Calculated properties

At the rev-vdW-DF2//r²SCAN+rVV10 level, the reaction Al* + 3 F* + 2 Ga(NMe2)3(g) → Al vacancy + AlF(NMe2)2(g) + 2 GaF(NMe2)2(g) at a top Al atom (originally bonded to 6 F) on six-coordinate site of α-AlF3(01-12) (1.92 nm^2 surface supercell) (remark: r2SCAN+rVV10 missed its lab check on which materials etch) shows an energy of the overall reaction per atom removed of 5.34 eV.
At the PBE0-D3(BJ)/SMD//B3LYP-D4 with no outer waters level, the reaction [Pt(OH)4(H2O)2] + C2H3N3 ⇌ [Pt(C2H3N3)(OH)4(H2O)] + H2O in aqueous solution (ligand, in any protonation state: 1,2,4-triazole) (remark: not checked against measurements, and ωB97M-V/SMD's mean absolute error on binding constants is 9.3 log units) shows a log K at 25 °C of 8.3.